Computed values

r²SCAN+U run on Ba3MnRu2O9 (P-3m1) finished: hole effective mass in the ab plane = 2.9 m0
r²SCAN+U+rVV10 run on NiS2O6F2 (P-3) finished: hole effective mass in the ab plane = 2.0 m0
DFT-r2SCAN run on LaTiNbO6 (P-31c) finished: hole effective mass in the ab plane = 2.0 m0, hole mass parallel to the c-axis = 1.5 m0
DFT-r2SCAN run on BaAgW2O8 (P-1) finished: hole mass mh at 8 degrees from [110] = 0.31 m0, hole mass mh at 6 degrees from [1−10] = 1.6 m0
r²SCAN+rVV10 run on C6H12F6O8S4Sr (C2/c) finished: hole effective mass at 2° from the c axis = 18 m0
DFT-r2SCAN run on MgScRhO4 (Imma) finished: hole effective mass along the b axis = 1.5 m0, hole mass parallel to the c-axis = 1.9 m0, hole effective mass along the a axis = 2.6 m0
r²SCAN+rVV10 run on RbMo2O2F9 (P2/c) finished: hole effective mass at 19° from the normal to the ab plane = 15 m0, mh* (19° from a) = 35 m0, hole effective mass along the b axis = 36 m0
DFT-r2SCAN run on cryolite-type potassium hexafluoroyttrate (P21/c) finished: effective mass of holes along c* = 14 m0, hole effective mass along the b axis = 30 m0
DFT-r2SCAN run on Cs3CmSb2O6 (P-3m1) finished: hole effective mass in the ab plane = 1.3 m0, hole mass parallel to the c-axis = 2.5 m0
DFT-r2SCAN run on LaTa3O9 (P21/m) finished: hole effective mass along the b axis = 3.3 m0, hole effective mass at 29° from the normal to the ab plane = 3.7 m0, mh* (29° from a) = 27 m0
DFT-r2SCAN run on RbAmW2O8 (C2/c) finished: hole effective mass along the b axis = 30 m0, effective hole mass mh along the reciprocal axis a* = 49 m0
DFT-r2SCAN run on KSb2O4H2Te2 (R-3) finished: hole effective mass in the ab plane = 1.3 m0, hole mass parallel to the c-axis = 0.46 m0
r²SCAN+rVV10 run on PH4I (P4/nmm) finished: hole effective mass in the ab plane = 1.9 m0, hole mass parallel to the c-axis = 1.8 m0
DFT-r2SCAN run on double perovskite NaLa2RuO6 finished: hole effective mass along the b axis = 3.1 m0, mh* (12° from a) = 6.5 m0, hole effective mass at 12° from the normal to the ab plane = 19 m0
r²SCAN+rVV10 run on Pb3GeBr6Cl2 (C2/m) finished: hole effective mass along the b axis = 0.78 m0, hole effective mass at 19° from the normal to the ab plane = 0.87 m0, mh* (19° from a) = 2.6 m0
DFT-r2SCAN run on RbLi2Cd2F7 (I4/mmm) finished: hole effective mass in the ab plane = 0.71 m0
DFT-r2SCAN run on Li2HoSbS4 (P2/m) finished: hole effective mass at 13° from the c axis = 0.18 m0, hole effective mass at 13° from the normal to the bc plane = 0.71 m0, hole effective mass along the b axis = 0.99 m0
DFT-r2SCAN run on K2MgH4 (I4/mmm) finished: hole effective mass in the ab plane = 1.1 m0, hole mass parallel to the c-axis = 6.5 m0
DFT-r2SCAN run on Li3CuO2F2 (Cmmm) finished: hole mass parallel to the c-axis = 1.3 m0, hole effective mass along the b axis = 5.6 m0, hole effective mass along the a axis = 18 m0
r²SCAN+U+rVV10 run on Na2PbMnBr6 (R3) finished: hole effective mass in the ab plane = 2.8 m0, hole mass parallel to the c-axis = 2.8 m0
DFT-r2SCAN run on RbTlSO4 (Cmcm) finished: hole mass parallel to the c-axis = 0.75 m0, hole effective mass along the b axis = 0.94 m0, hole effective mass along the a axis = 6.2 m0
r²SCAN+U run on SrCaMnNbO6 (I-4m2) finished: hole effective mass in the ab plane = 1.9 m0, hole mass parallel to the c-axis = 0.32 m0
DFT-r2SCAN run on K2NiF4-type strontium orthostannate (I4/mmm) finished: hole effective mass in the ab plane = 2.5 m0, hole mass parallel to the c-axis = 0.96 m0
r²SCAN+U run on Na2CaCoCl6 (R3) finished: hole effective mass in the ab plane = 6.4 m0, hole mass parallel to the c-axis = 5.6 m0